DFT results

Crystal; Symmetry; System; Theory; Remark; Result
MgGeP2O8; C2/m; neutral H interstitial, 48-atom cell, from the pure elements; vdW-DF-cx; doubtful: it includes the strain energy of another functional's geometry; defect formation energy 1.57 eV
BiSn3Cu4; Pmm2; -; HSE06; -; density of states within about 0.4 eV of the Fermi level 0.314 states/eV per atom
Hf3Zr4TaN8; R-3m; Ti substituting for Zr (site 1 of 2), 1 in 8; r2SCAN; -; "lattice constant a 6.388 Å; lattice constant c 15.70 Å; mean distance from the doped site to its 6 nearest neighbours 2.259 Å; change in volume per atom -1.072 %"
W2MoS5Te; P3m1; neutral Mo vacancy, 36-atom cell, from the pure elements; MACE-MPA-0+D3(BJ) (machine-learned potential); -; defect formation energy 5.56 eV
TiWTa2C4; I-4m2; (1 0 0) surface, 11.0 Å thick film; HSE06; doubtful: it includes the strain energy of another functional's geometry; surface energy 1.59 J/m2
SnSbAs2; R3m; Bi_Sn, Bi doping level: 14.3%; r²SCAN+rVV10; -; density of states within about 0.4 eV of the Fermi level 0.373 states/eV per atom
W5Nb4; I4/mmm; (1 0 0) surface, 9.6 Å thick film; HSE06; -; work function 3.84 eV
MoNb4; I4/m; (1 1 0) surface, 10.3 Å thick film; HISS; -; density of states within about 0.2 eV of the Fermi level 0.750 states/eV per atom